Relaxed structures from a DFT study of these cases:
- tetrakis(dimethylamido)hafnium adsorbed on a full inhibitor layer of benzotriazole (bound by benzotriazole + OH* → C6H4N3* + H2O; 4.2 per nm²) on amorphous HfO2 with 6.7 OH per nm²
- the reaction Hf(NMe2)4 → HfC8H24N4(H)* (in which the surface's O-H bond parts, with what it took from the surface in brackets; Hf(NMe2)4 = tetrakis(dimethylamido)hafnium) at a full inhibitor layer of benzotriazole (bound by benzotriazole + OH* → C6H4N3* + H2O; 4.2 per nm²) on amorphous HfO2 with 6.7 OH per nm²
- the reaction [C6H4N3]* + Hf(NMe2)4 → NMe2* + [C6H4N3]Hf(NMe2)3* (Hf(NMe2)4 = tetrakis(dimethylamido)hafnium) at a full inhibitor layer of benzotriazole (bound by benzotriazole + OH* → C6H4N3* + H2O; 4.2 per nm²) on amorphous HfO2 with 6.7 OH per nm²
- the reaction O-H* + Hf(NMe2)4 → O-Hf(NMe2)3* + HNMe2 (Hf(NMe2)4 = tetrakis(dimethylamido)hafnium) at a full inhibitor layer of benzotriazole (bound by benzotriazole + OH* → C6H4N3* + H2O; 4.2 per nm²) on amorphous HfO2 with 6.7 OH per nm²
- tetrakis(dimethylamido)hafnium adsorbed on a full inhibitor layer of benzotriazole (bound by benzotriazole + OH* → C6H4N3* + H2O; 4.2 per nm²), less one molecule per cell, on amorphous HfO2 with 6.7 OH per nm²
- the reaction Hf(NMe2)4 → HfC8H24N4(H)* (in which the surface's O-H bond parts, with what it took from the surface in brackets; Hf(NMe2)4 = tetrakis(dimethylamido)hafnium) at a full inhibitor layer of benzotriazole (bound by benzotriazole + OH* → C6H4N3* + H2O; 4.2 per nm²), less one molecule per cell, on amorphous HfO2 with 6.7 OH per nm²
- the reaction [C6H4N3]* + Hf(NMe2)4 → NMe2* + [C6H4N3]Hf(NMe2)3* (Hf(NMe2)4 = tetrakis(dimethylamido)hafnium) at a full inhibitor layer of benzotriazole (bound by benzotriazole + OH* → C6H4N3* + H2O; 4.2 per nm²), less one molecule per cell, on amorphous HfO2 with 6.7 OH per nm²
- the reaction O-H* + Hf(NMe2)4 → O-Hf(NMe2)3* + HNMe2 (Hf(NMe2)4 = tetrakis(dimethylamido)hafnium) at a full inhibitor layer of benzotriazole (bound by benzotriazole + OH* → C6H4N3* + H2O; 4.2 per nm²), less one molecule per cell, on amorphous HfO2 with 6.7 OH per nm²

They can include metastable forms and reference structures, such as a clean host or a free molecule. Learned potentials proposed many of the starting structures, and made any amorphous part.

A slab (C32H50Hf29N16O59), relaxed in r2SCAN+rVV10 with the first 49 atoms held:
186
Lattice="11.0452 0 0 -0.3012 10.8186 0 0 0 35" pbc="T T F"
H 3.936 6.808 6
O 4.147 7.473 6.655
H 0.503 1.544 7.021
H 2.618 3.776 7.005
O 1.034 0.885 7.479
O 1.971 3.436 7.627
H 6.892 8.544 7.691
O 1.544 9.102 7.87
O 9.528 8.735 8.066
Hf 3.057 7.979 8.209
H 4.377 10.627 8.22
O 2.018 6.307 8.3
O 4.565 9.685 8.311
O 6.901 8.257 8.61
Hf -0.088 9.996 8.559
O 10.165 4.413 8.75
Hf 2.333 1.742 8.914
O 4.261 1.958 8.916
Hf 1.026 4.792 8.981
H 6.879 6.044 8.958
O 9.872 0.572 9.287
O 6.962 5.309 9.578
O 7.571 2.533 9.751
Hf 8.725 8.243 9.782
O 1.72 0.124 9.932
Hf 5.617 9.168 10.042
O 1.548 3.061 10.13
Hf 8.717 4.309 10.109
O 3.958 7.954 10.117
Hf 5.618 2.347 10.356
O 9.403 6.454 10.389
O 10.53 9.066 10.431
O 5.564 0.263 10.567
Hf 8.797 1.012 10.78
O 7.66 9.826 10.836
O 0.983 5.385 10.872
O 5.046 4.194 10.951
O 6.887 7.56 10.973
O 9.74 2.813 11.216
Hf 6.206 5.764 11.69
O 1.466 8.172 11.661
Hf 0.733 10.249 11.7
Hf -0.152 6.857 11.828
Hf 0.517 3.438 11.92
O 7.726 4.499 11.956
O 4.279 2.079 12.061
O 6.846 1.814 12.203
Hf 3.387 7.977 12.179
O 5.192 9.052 12.168
O 9.942 0.184 12.26
O 1.01 1.46 12.343
O 4.161 6.137 12.356
O 2.809 10.197 12.558
Hf 5.158 0.325 12.668
O 10.323 5.065 12.658
Hf 4.051 3.962 12.798
O 9.364 8.093 12.805
Hf 7.367 8.711 12.751
O 2.096 4.031 13.183
O 6.721 6.892 13.418
O 6.668 10.454 13.55
Hf 7.448 3.201 13.561
O 5.814 4.4 13.599
O 0.4 9.888 13.693
Hf 10.748 1.047 13.968
O 0.394 6.926 13.986
O -0.01 3.114 14.084
O 2.965 8.149 14.243
O 8.85 1.781 14.284
O 4.36 0.303 14.612
Hf 2.234 10.084 14.643
O 3.865 3.02 14.73
O 8.306 4.769 14.691
Hf 10.357 5.123 14.675
Hf 10.126 8.577 14.766
O 6.503 1.958 14.946
O 7.856 8.656 14.932
O 1.603 1.124 15.086
Hf 1.852 3.177 15.131
Hf 7.871 0.238 15.173
Hf 7.509 6.556 15.201
O 9.546 10.512 15.33
O 1.156 5.061 15.578
Hf 1.918 6.983 15.561
O 9.479 6.794 15.653
O 3.685 5.985 15.858
O 0.87 8.702 15.861
Hf 4.845 1.751 15.966
N 10.106 3.71 16.584
O 6.533 0.29 16.745
N 0.111 2.887 16.763
O 6.279 6.117 16.754
N 3.109 9.948 16.77
O 3.183 3.131 17.034
H 6.69 3.461 17.091
O 5.728 3.329 17.177
N 9.036 3.334 17.247
Hf 4.441 4.998 17.257
N 3.88 0.214 17.405
N 3.137 8.863 17.49
H 6.142 10.476 17.463
C 10.729 1.899 17.587
H 6.648 6.362 17.683
H 1.314 0.472 17.75
H 2.689 2.893 17.833
N 1.673 6.352 17.834
C 9.385 2.194 17.907
C 0.304 0.729 18.042
N 0.485 6.262 18.347
N 2.557 5.472 18.381
C 8.638 1.351 18.743
C 3.643 9.225 18.707
C 3.927 10.61 18.651
C 10.287 10.704 18.818
H 7.615 1.589 19.008
H 10.715 9.766 19.144
C 9.256 0.198 19.182
N 5.371 5.655 19.231
N 6.5 6.37 19.226
C 1.847 4.749 19.292
C 0.529 5.251 19.262
C 4.8 0.47 19.734
H 5.04 1.527 19.681
H 8.407 10.325 19.815
H 3.633 7.436 19.939
C 3.88 8.488 19.876
C 10.557 4.673 20.027
H 9.544 5.052 19.985
C 2.186 3.647 20.089
H 3.206 3.288 20.164
H 1.197 8.321 20.248
N 5.006 5.23 20.429
C 6.908 6.421 20.507
H 8.753 7.56 20.492
C 1.165 3.074 20.823
C 10.894 3.579 20.798
H 10.615 8.505 20.913
C 4.431 9.166 20.944
C 4.746 10.543 20.869
H 1.785 10.62 21.027
C 8.032 7.019 21.093
C 0.6 8.214 21.167
C 5.963 5.694 21.273
H 1.384 2.216 21.446
H 10.132 3.082 21.386
H 0.585 7.156 21.439
H 5.485 0.206 21.735
H 0.142 10.804 21.665
H 4.622 8.638 21.871
C 1.148 10.423 21.904
N 1.116 9.02 22.248
H 1.821 5.271 22.31
C 8.188 6.851 22.449
H 1.837 0.202 22.738
C 6.133 5.54 22.658
H 3.016 6.491 22.761
H 9.055 7.277 22.945
C 2.317 5.742 23.168
C 7.249 6.121 23.22
H 5.42 4.984 23.253
H 2.932 4.973 23.661
H 10.872 4.94 23.814
H 9.882 9.607 23.925
H 5.062 10.125 23.978
H 3.741 0.009 24.069
N 1.37 6.353 24.084
Hf 1.645 8.349 24.092
H 7.423 6.018 24.285
C 0.416 5.412 24.615
C 4.13 10.139 24.566
H 5.417 7.813 24.695
N 3.553 8.82 24.69
C 10.058 9.738 24.995
H 0.909 4.601 25.173
H 9.978 10.814 25.22
H 10.772 5.918 25.293
C 4.493 7.896 25.289
H 4.058 6.896 25.369
N 0.309 9.21 25.367
H 9.242 9.237 25.538
H 4.38 10.572 25.547
H 4.787 8.214 26.302
C 0.582 9.415 26.775
H 1.57 9.026 27.037
H 0.563 10.483 27.042
H -0.159 8.909 27.411

A slab (C32H50Hf29N16O59), relaxed in r2SCAN+rVV10 with the first 49 atoms held:
186
Lattice="11.0452 0 0 -0.3012 10.8186 0 0 0 35" pbc="T T F"
H 3.936 6.808 6
O 4.147 7.473 6.655
H 0.503 1.544 7.021
H 2.618 3.776 7.005
O 1.034 0.885 7.479
O 1.971 3.436 7.627
H 6.892 8.544 7.691
O 1.544 9.102 7.87
O 9.528 8.735 8.066
Hf 3.057 7.979 8.209
H 4.377 10.627 8.22
O 2.018 6.307 8.3
O 4.565 9.685 8.311
O 6.901 8.257 8.61
Hf -0.088 9.996 8.559
O 10.165 4.413 8.75
Hf 2.333 1.742 8.914
O 4.261 1.958 8.916
Hf 1.026 4.792 8.981
H 6.879 6.044 8.958
O 9.872 0.572 9.287
O 6.962 5.309 9.578
O 7.571 2.533 9.751
Hf 8.725 8.243 9.782
O 1.72 0.124 9.932
Hf 5.617 9.168 10.042
O 1.548 3.061 10.13
Hf 8.717 4.309 10.109
O 3.958 7.954 10.117
Hf 5.618 2.347 10.356
O 9.403 6.454 10.389
O 10.53 9.066 10.431
O 5.564 0.263 10.567
Hf 8.797 1.012 10.78
O 7.66 9.826 10.836
O 0.983 5.385 10.872
O 5.046 4.194 10.951
O 6.887 7.56 10.973
O 9.74 2.813 11.216
Hf 6.206 5.764 11.69
O 1.466 8.172 11.661
Hf 0.733 10.249 11.7
Hf -0.152 6.857 11.828
Hf 0.517 3.438 11.92
O 7.726 4.499 11.956
O 4.279 2.079 12.061
O 6.846 1.814 12.203
Hf 3.387 7.977 12.179
O 5.192 9.052 12.168
O 9.945 0.183 12.259
O 1.01 1.462 12.343
O 4.16 6.137 12.357
O 2.809 10.198 12.558
Hf 5.154 0.323 12.667
O 10.323 5.065 12.659
Hf 4.051 3.962 12.796
O 9.364 8.093 12.805
Hf 7.367 8.711 12.751
O 2.095 4.032 13.185
O 6.721 6.891 13.419
O 6.667 10.454 13.549
Hf 7.45 3.201 13.559
O 5.814 4.398 13.597
O 0.402 9.889 13.694
Hf 10.749 1.047 13.967
O 0.394 6.925 13.985
O -0.011 3.114 14.088
O 2.968 8.152 14.243
O 8.851 1.78 14.281
O 4.359 0.304 14.613
Hf 2.233 10.085 14.649
O 3.863 3.024 14.73
O 8.307 4.767 14.693
Hf 10.356 5.122 14.677
Hf 10.126 8.577 14.765
O 6.508 1.96 14.948
O 7.857 8.655 14.932
O 1.603 1.126 15.085
Hf 1.851 3.179 15.132
Hf 7.872 0.236 15.171
Hf 7.509 6.554 15.202
O 9.548 10.51 15.328
O 1.155 5.061 15.581
Hf 1.919 6.98 15.555
O 9.479 6.794 15.653
O 3.687 5.992 15.864
O 0.876 8.702 15.859
Hf 4.846 1.759 15.961
N 10.112 3.71 16.598
O 6.525 0.279 16.734
N 0.119 2.887 16.774
O 6.284 6.106 16.755
N 3.09 9.985 16.792
O 3.174 3.15 17.036
H 6.684 3.465 17.098
O 5.723 3.33 17.181
N 9.04 3.325 17.253
Hf 4.435 5 17.264
N 3.875 0.257 17.409
N 3.136 8.908 17.52
H 6.135 10.463 17.45
C 10.734 1.887 17.583
H 1.314 0.455 17.725
H 6.648 6.36 17.683
H 2.672 2.914 17.831
N 1.69 6.386 17.828
C 9.388 2.177 17.9
C 0.304 0.706 18.017
N 0.501 6.339 18.344
N 2.551 5.492 18.391
C 3.956 10.663 18.647
C 8.632 1.311 18.703
C 3.674 9.279 18.719
C 10.276 10.655 18.754
H 7.605 1.54 18.963
H 10.696 9.699 19.042
C 9.239 0.139 19.104
N 5.366 5.665 19.236
N 6.486 6.397 19.223
C 1.822 4.806 19.317
C 0.518 5.343 19.276
H 5.119 1.582 19.633
C 4.882 0.526 19.7
H 8.374 10.243 19.696
C 3.962 8.545 19.876
C 10.525 4.802 20.042
H 9.523 5.21 19.988
H 3.714 7.494 19.952
C 2.127 3.708 20.134
H 3.134 3.316 20.214
N 4.937 5.358 20.447
C 6.812 6.593 20.513
H 8.611 7.809 20.497
H 1.244 8.543 20.687
C 10.826 3.704 20.821
C 4.892 10.597 20.817
C 1.085 3.165 20.862
C 4.576 9.223 20.909
C 7.863 7.31 21.102
H -0.141 7.53 21.123
C 5.83 5.93 21.292
H -0.251 9.293 21.265
H 10.047 3.23 21.405
C 0.416 8.436 21.405
H 1.267 2.292 21.479
H 5.684 0.258 21.656
H 4.83 8.689 21.819
H 10.093 0.404 22.042
H 8.186 10.482 22.127
H 2.608 7.211 22.35
C 7.897 7.343 22.477
H 3.104 1.471 22.647
C 9.244 0.214 22.709
C 5.881 5.972 22.695
H 1.169 6.271 22.761
N 0.888 8.371 22.773
H 8.808 1.194 22.964
C 1.713 7.2 22.991
H 8.687 7.898 22.974
H 3.022 10.562 22.955
H 5.131 5.473 23.297
C 6.916 6.682 23.261
C 3.047 0.69 23.422
H 1.303 2.672 23.859
N 9.348 10.304 23.892
N 1.725 0.596 24.002
H 2.047 7.153 24.032
Hf 0.261 9.747 24.14
H 3.808 0.937 24.179
H 6.99 6.746 24.341
H 7.407 9.576 24.32
C 1.305 1.852 24.594
C 8.237 10.121 24.799
H 0.292 1.769 24.999
H 8.13 0.266 25.141
H 10.315 7.42 25.243
H 1.971 2.157 25.415
H 8.544 9.558 25.683
N 0.496 8.964 25.989
C -0.214 7.712 26.168
H 0.465 6.886 26.428
H 10.069 7.777 26.96
H 1.737 10.313 26.988
C 1.215 9.372 27.171
H 1.962 8.622 27.472
H 0.54 9.517 28.028

A slab (C32H50Hf29N16O59), relaxed in r2SCAN+rVV10 with the first 49 atoms held:
186
Lattice="11.0452 0 0 -0.3012 10.8186 0 0 0 35" pbc="T T F"
H 3.936 6.808 6
O 4.147 7.473 6.655
H 0.503 1.544 7.021
H 2.618 3.776 7.005
O 1.034 0.885 7.479
O 1.971 3.436 7.627
H 6.892 8.544 7.691
O 1.544 9.102 7.87
O 9.528 8.735 8.066
Hf 3.057 7.979 8.209
H 4.377 10.627 8.22
O 2.018 6.307 8.3
O 4.565 9.685 8.311
O 6.901 8.257 8.61
Hf -0.088 9.996 8.559
O 10.165 4.413 8.75
Hf 2.333 1.742 8.914
O 4.261 1.958 8.916
Hf 1.026 4.792 8.981
H 6.879 6.044 8.958
O 9.872 0.572 9.287
O 6.962 5.309 9.578
O 7.571 2.533 9.751
Hf 8.725 8.243 9.782
O 1.72 0.124 9.932
Hf 5.617 9.168 10.042
O 1.548 3.061 10.13
Hf 8.717 4.309 10.109
O 3.958 7.954 10.117
Hf 5.618 2.347 10.356
O 9.403 6.454 10.389
O 10.53 9.066 10.431
O 5.564 0.263 10.567
Hf 8.797 1.012 10.78
O 7.66 9.826 10.836
O 0.983 5.385 10.872
O 5.046 4.194 10.951
O 6.887 7.56 10.973
O 9.74 2.813 11.216
Hf 6.206 5.764 11.69
O 1.466 8.172 11.661
Hf 0.733 10.249 11.7
Hf -0.152 6.857 11.828
Hf 0.517 3.438 11.92
O 7.726 4.499 11.956
O 4.279 2.079 12.061
O 6.846 1.814 12.203
Hf 3.387 7.977 12.179
O 5.192 9.052 12.168
O 9.941 0.185 12.261
O 1.009 1.46 12.343
O 4.161 6.137 12.357
O 2.808 10.198 12.556
Hf 5.16 0.326 12.667
O 10.323 5.065 12.658
Hf 4.052 3.961 12.799
O 9.363 8.093 12.805
Hf 7.368 8.71 12.75
O 2.097 4.029 13.184
O 6.722 6.891 13.418
O 6.669 10.454 13.549
Hf 7.448 3.202 13.561
O 5.814 4.4 13.6
O 0.398 9.889 13.692
Hf 10.748 1.048 13.968
O 0.393 6.927 13.986
O -0.009 3.114 14.086
O 2.964 8.149 14.242
O 8.85 1.782 14.286
O 4.36 0.303 14.611
Hf 2.233 10.085 14.639
O 3.866 3.02 14.734
O 8.306 4.769 14.693
Hf 10.358 5.125 14.675
Hf 10.126 8.577 14.766
O 6.501 1.955 14.943
O 7.856 8.656 14.933
O 1.603 1.124 15.086
Hf 1.853 3.177 15.132
Hf 7.872 0.237 15.172
Hf 7.51 6.556 15.202
O 9.547 10.513 15.331
O 1.158 5.063 15.577
Hf 1.921 6.986 15.565
O 9.479 6.794 15.653
O 3.686 5.982 15.858
O 0.865 8.704 15.859
Hf 4.846 1.745 15.968
N 10.11 3.715 16.588
O 6.539 0.295 16.75
N 0.116 2.892 16.767
O 6.276 6.124 16.756
N 3.11 9.939 16.759
O 3.184 3.119 17.036
H 6.694 3.458 17.087
O 5.733 3.326 17.171
N 9.043 3.344 17.257
Hf 4.44 4.987 17.252
N 3.888 0.194 17.409
N 3.118 8.847 17.466
H 6.148 10.481 17.468
C 10.737 1.909 17.598
H 6.623 6.398 17.68
H 1.321 0.481 17.76
H 2.69 2.883 17.835
N 1.678 6.351 17.833
C 9.393 2.207 17.922
C 0.313 0.741 18.056
N 2.553 5.458 18.375
N 0.495 6.285 18.36
C 3.614 9.189 18.692
C 3.919 10.571 18.653
C 8.65 1.369 18.765
C 10.299 10.721 18.841
H 7.628 1.608 19.032
C 9.27 0.218 19.208
N 5.374 5.631 19.224
N 6.457 6.413 19.237
H 10.728 9.784 19.17
C 1.841 4.752 19.297
C 0.533 5.279 19.28
C 4.792 0.411 19.749
H 5.044 1.466 19.712
H 8.423 10.35 19.847
H 3.565 7.387 19.904
C 3.828 8.436 19.855
H 9.555 5.128 20.034
C 2.17 3.649 20.097
C 10.56 4.727 20.064
H 3.184 3.273 20.163
H 1.037 8.295 20.342
N 5.056 5.126 20.404
C 6.882 6.428 20.514
H 8.646 7.686 20.531
C 10.887 3.633 20.839
C 1.149 3.104 20.851
C 4.383 9.095 20.932
C 4.719 10.466 20.876
H 10.492 8.632 21.04
H 1.745 10.578 20.977
C 7.972 7.071 21.115
C 5.998 5.604 21.256
C 0.459 8.27 21.28
H 10.124 3.158 21.444
H 1.359 2.248 21.479
H 0.373 7.227 21.594
H 0.482 0.091 21.737
H 5.461 0.11 21.752
H 4.568 8.555 21.853
C 1.173 10.461 21.911
H 1.929 5.426 22.134
N 1.065 9.078 22.312
H 3.096 6.685 22.544
C 8.16 6.85 22.46
C 6.208 5.387 22.627
H 1.98 0.234 22.682
C 2.48 5.877 22.969
H 9.001 7.313 22.966
H 5.55 4.746 23.201
C 7.289 6.016 23.204
H 3.177 5.119 23.356
H 0.129 4.881 23.784
N 1.593 6.383 24
H 5.593 8.699 23.976
Hf 1.716 8.39 24.11
H 9.878 9.617 24.143
H 4.75 0.135 24.18
H 7.487 5.873 24.26
H 4.681 7.263 24.463
C 0.743 5.361 24.56
N 3.597 9.053 24.608
C 4.838 8.321 24.687
H 3.127 0.17 24.892
C 3.783 10.457 24.905
H 1.329 4.569 25.048
C 10.094 9.623 25.213
H 0.075 5.795 25.305
N 0.374 9.101 25.464
H 9.991 10.658 25.573
H 5.29 8.386 25.69
H 9.318 9.03 25.721
H 4.223 10.608 25.904
C 0.715 9.149 26.873
H 1.726 8.765 27.04
H 0.681 10.178 27.264
H 0.024 8.547 27.482

A slab (C32H50Hf29N16O59), relaxed in r2SCAN+rVV10 with the first 49 atoms held:
186
Lattice="11.0452 0 0 -0.3012 10.8186 0 0 0 35" pbc="T T F"
H 3.936 6.808 6
O 4.147 7.473 6.655
H 0.503 1.544 7.021
H 2.618 3.776 7.005
O 1.034 0.885 7.479
O 1.971 3.436 7.627
H 6.892 8.544 7.691
O 1.544 9.102 7.869
O 9.528 8.735 8.066
Hf 3.057 7.979 8.209
H 4.377 10.627 8.22
O 2.018 6.307 8.3
O 4.565 9.685 8.311
O 6.901 8.257 8.61
Hf -0.088 9.996 8.559
O 10.165 4.413 8.75
Hf 2.333 1.742 8.914
O 4.261 1.958 8.916
Hf 1.026 4.792 8.981
H 6.879 6.044 8.958
O 9.872 0.572 9.287
O 6.962 5.309 9.578
O 7.571 2.533 9.751
Hf 8.725 8.243 9.782
O 1.72 0.124 9.932
Hf 5.617 9.168 10.042
O 1.548 3.061 10.13
Hf 8.717 4.309 10.109
O 3.958 7.954 10.117
Hf 5.618 2.347 10.356
O 9.403 6.454 10.389
O 10.53 9.066 10.431
O 5.564 0.263 10.567
Hf 8.797 1.012 10.78
O 7.66 9.826 10.836
O 0.983 5.385 10.872
O 5.046 4.194 10.951
O 6.887 7.56 10.973
O 9.74 2.813 11.216
Hf 6.206 5.764 11.69
O 1.466 8.172 11.661
Hf 0.733 10.249 11.7
Hf -0.152 6.857 11.828
Hf 0.517 3.438 11.92
O 7.726 4.499 11.956
O 4.279 2.079 12.061
O 6.846 1.814 12.203
Hf 3.387 7.977 12.179
O 5.192 9.052 12.168
O 9.958 0.159 12.223
O 1.004 1.455 12.316
O 4.16 6.105 12.334
O 10.339 5.026 12.624
O 2.847 10.153 12.591
Hf 5.153 0.321 12.688
Hf 4.04 4.001 12.66
O 9.325 8.093 12.745
Hf 7.355 8.689 12.76
O 2.201 3.79 13.305
O 6.673 6.859 13.415
Hf 7.433 3.174 13.635
O 6.623 10.447 13.586
O 5.629 4.147 13.737
O 0.417 9.868 13.664
Hf 10.724 1.018 13.93
O 0.299 6.929 13.876
O -0.078 3.102 14.07
O 8.812 1.717 14.225
O 3.039 8.056 14.295
O 4.281 0.513 14.639
Hf 10.372 5.17 14.648
Hf 2.229 10.018 14.645
O 8.309 4.764 14.661
Hf 10.2 8.524 14.747
O 7.897 8.689 14.881
O 1.538 1.071 15.036
O 6.569 1.959 15.132
Hf 7.917 0.161 15.189
Hf 1.725 3.091 15.19
Hf 7.553 6.614 15.236
O 9.587 10.497 15.309
O 1.226 5.1 15.488
O 9.539 6.795 15.681
O 0.918 8.665 15.794
Hf 2.163 6.917 15.873
Hf 5.005 1.584 16.234
O 3.345 2.874 16.387
N 10.122 3.72 16.625
O 3.557 5.84 16.745
O 6.444 6.633 16.731
N 3.167 9.773 16.704
O 6.553 0.104 16.776
N 0.15 2.906 16.757
N 9.068 3.254 17.242
N 2.95 8.695 17.413
H 6.101 10.174 17.362
N 3.688 10.771 17.421
C 10.8 1.839 17.491
H 1.463 0.512 17.6
O 5.454 3.129 17.627
H 6.008 6.662 17.628
C 9.444 2.065 17.806
C 0.43 0.676 17.871
H 6.346 3.389 17.893
N 1.26 6.459 17.907
Hf 3.607 4.253 18.02
N 1.474 5.199 18.386
C 8.729 1.121 18.558
N 0.363 7.128 18.568
C 10.451 10.56 18.575
C 3.302 8.99 18.694
C 3.822 10.306 18.688
H 7.696 1.281 18.833
H -0.129 9.619 18.851
C 9.104 10.793 18.927
N 5.555 6.57 19.163
C 0.562 5.052 19.383
N 4.793 5.542 19.474
C -0.09 6.293 19.538
H 8.593 10.049 19.523
H 6.603 4.235 19.649
O 3.263 3.314 19.709
C 4.686 0.084 19.82
H 5.129 1.08 19.809
H 7.249 8.746 19.756
H 0.505 2.955 19.877
H 2.729 7.304 19.932
C 3.179 8.285 19.897
H 7.856 3.061 20
H 2.073 0.933 20.1
C 0.156 3.945 20.134
C 6.069 7.034 20.319
C 7.045 3.647 20.449
C 10.037 6.521 20.567
C 6.894 8.133 20.573
H 9.582 7.493 20.707
N 4.775 5.295 20.789
H 0.519 0.757 20.946
C 3.676 8.901 21.021
C 4.31 10.162 20.975
C 1.602 0.862 21.078
H 7.426 1.152 21.068
C 10.275 4.171 21.131
H 7.543 4.359 21.121
N 6.096 2.806 21.159
H 1.533 2.844 21.345
H 2.374 5.812 21.268
C 9.739 5.455 21.383
C 5.557 6.236 21.363
H 1.672 10.79 21.586
Hf 4.019 3.254 21.655
H 9.915 3.337 21.722
C 6.908 1.789 21.805
N 1.924 2.058 21.864
C 7.192 8.4 21.889
H 4.731 10.561 21.885
H 3.616 8.394 21.975
H 7.814 9.253 22.137
H 9.04 5.584 22.201
H 6.311 1.146 22.445
H 7.706 2.231 22.431
C 2.348 5.805 22.356
H 1.288 5.806 22.654
C 5.866 6.511 22.704
H 2.774 6.756 22.721
N 3.041 4.654 22.891
C 6.685 7.594 22.939
H 0.136 1.795 22.97
C 1.191 2.043 23.139
H 3.346 0.31 23.313
N 4.437 2.104 23.384
H 5.454 5.914 23.507
H 1.262 3.022 23.601
H 1.61 1.301 23.813
H 5.807 3.648 23.83
C 4.052 0.842 23.95
H 6.942 7.852 23.959
H 4.924 0.172 24.095
C 5.435 2.706 24.247
C 2.919 4.686 24.331
H 6.31 2.053 24.398
H 1.881 4.896 24.639
H 3.214 3.738 24.772
H 3.53 5.487 24.789
H 3.595 0.948 24.951
H 5.036 2.925 25.25

A slab (C30H43Hf29N15O59), relaxed in r2SCAN+rVV10 with the first 49 atoms held:
176
Lattice="11.0452 0 0 -0.3012 10.8186 0 0 0 35" pbc="T T F"
H 3.936 6.808 6
O 4.147 7.473 6.655
H 0.503 1.544 7.021
H 2.618 3.776 7.005
O 1.034 0.885 7.479
O 1.971 3.436 7.627
H 6.892 8.544 7.691
O 1.544 9.102 7.869
O 9.528 8.735 8.066
Hf 3.057 7.979 8.209
H 4.377 10.627 8.22
O 2.018 6.307 8.3
O 4.565 9.685 8.311
O 6.901 8.257 8.61
Hf -0.088 9.996 8.559
O 10.165 4.413 8.75
Hf 2.333 1.742 8.914
O 4.261 1.958 8.916
Hf 1.026 4.792 8.981
H 6.879 6.044 8.958
O 9.872 0.572 9.287
O 6.962 5.309 9.578
O 7.571 2.533 9.751
Hf 8.725 8.243 9.782
O 1.72 0.124 9.932
Hf 5.617 9.168 10.042
O 1.548 3.061 10.13
Hf 8.717 4.309 10.109
O 3.958 7.954 10.117
Hf 5.618 2.347 10.356
O 9.403 6.454 10.389
O 10.53 9.066 10.431
O 5.564 0.263 10.567
Hf 8.797 1.012 10.78
O 7.66 9.826 10.836
O 0.983 5.385 10.872
O 5.046 4.194 10.951
O 6.887 7.56 10.973
O 9.74 2.813 11.216
Hf 6.206 5.764 11.69
O 1.466 8.172 11.661
Hf 0.733 10.249 11.7
Hf -0.152 6.857 11.828
Hf 0.517 3.438 11.92
O 7.726 4.499 11.956
O 4.279 2.079 12.061
O 6.846 1.814 12.203
Hf 3.387 7.977 12.179
O 5.192 9.052 12.168
O 9.954 0.159 12.224
O 1.002 1.454 12.319
O 4.154 6.104 12.335
O 10.339 5.036 12.624
O 2.844 10.167 12.58
Hf 5.152 0.323 12.686
Hf 4.037 3.999 12.669
O 9.331 8.083 12.761
Hf 7.35 8.68 12.765
O 2.199 3.777 13.321
O 6.665 6.855 13.422
Hf 7.432 3.17 13.626
O 6.627 10.441 13.574
O 5.637 4.151 13.73
O 0.413 9.871 13.661
Hf 10.718 1.02 13.93
O 0.338 6.926 13.901
O -0.084 3.102 14.055
O 8.813 1.719 14.238
O 3.028 8.086 14.272
O 4.284 0.509 14.634
Hf 10.365 5.165 14.649
Hf 2.227 10.042 14.64
O 8.3 4.762 14.657
Hf 10.191 8.531 14.747
O 7.878 8.68 14.894
O 1.522 1.066 15.061
O 6.556 1.926 15.088
Hf 7.909 0.153 15.182
Hf 1.699 3.086 15.21
Hf 7.548 6.597 15.252
O 9.577 10.489 15.3
O 1.2 5.074 15.505
O 9.528 6.794 15.662
Hf 2.11 6.939 15.794
O 0.906 8.692 15.797
Hf 5.017 1.575 16.227
O 3.413 2.92 16.289
N 10.099 3.777 16.615
O 3.598 5.893 16.556
N 0.051 2.868 16.735
N 3.162 9.787 16.693
O 6.585 0.125 16.795
O 6.512 6.484 16.81
N 9.032 3.444 17.29
N 2.997 8.67 17.35
N 3.692 10.763 17.437
C 10.62 1.866 17.52
O 5.625 3.212 17.462
H 6.529 3.56 17.466
H 6.188 10.255 17.46
H 1.084 0.303 17.565
Hf 3.798 4.357 17.825
H 6.3 6.575 17.78
C 0.108 0.628 17.899
C 9.314 2.253 17.891
N 1.321 6.418 17.86
N 1.694 5.219 18.396
N 0.252 6.926 18.394
C 3.405 8.903 18.628
C 8.531 1.439 18.718
C 3.883 10.233 18.674
C 10.054 10.636 18.677
H 7.54 1.744 19.026
H 10.423 9.657 18.963
C 9.071 0.229 19.1
C 0.726 4.936 19.322
C -0.163 6.033 19.328
N 5.876 6.42 19.343
O 3.364 3.194 19.359
N 5.017 5.421 19.447
H 8.189 10.394 19.741
H 5.133 0.976 19.844
H 1.766 1.1 19.772
H 2.93 7.134 19.776
C 3.356 8.126 19.789
C 4.446 10.783 19.828
H 1.057 2.931 20.074
C 0.457 3.823 20.129
H 9.106 6.94 20.137
C 9.763 6.084 20.157
H 7.539 8.471 20.434
H 6.407 2.836 20.482
C 6.237 6.746 20.604
N 4.792 5.059 20.714
H 1.565 10.415 20.689
C 1.638 0.673 20.767
C 10.387 3.879 20.942
C 3.859 8.696 20.938
H 0.569 0.749 21.029
C 9.532 5.002 20.974
C 4.432 9.987 20.951
C 7.051 7.773 21.101
Hf 3.517 3.096 21.345
H 6.979 1.516 21.528
C 6.548 2.534 21.527
C 5.551 5.875 21.478
H 2.661 6.124 21.487
H 10.155 3.021 21.564
H 8.672 5.002 21.634
N 2.498 1.33 21.719
H 7.32 3.201 21.945
H 3.833 8.135 21.864
H 4.826 10.382 21.879
H 1.082 5.885 22.244
N 5.311 2.626 22.256
C 2.167 5.752 22.383
C 7.177 7.865 22.467
N 2.511 4.371 22.623
H 2.483 10.352 22.79
C 5.682 5.974 22.871
H 7.799 8.643 22.894
C 2.513 0.588 22.957
H 2.466 6.398 23.226
C 6.507 6.972 23.341
H 1.525 0.58 23.448
H 5.138 5.305 23.525
H 0.688 3.947 23.614
H 3.231 1.001 23.668
C 5.517 2.442 23.671
C 1.778 3.892 23.775
H 5.831 1.416 23.927
H 2.022 2.855 24.008
H 6.301 3.117 24.055
H 4.602 2.655 24.231
H 6.641 7.094 24.409
H 2 4.497 24.669
